PBEsol predicts that K2NaGa3Te6 (C2/m) (remark: doubtful: the cell and its end members may not have kept one structure) has a mixing energy relative to NaGaTe2 and KGaTe2 in the R-3m structure of 5.407 meV/atom.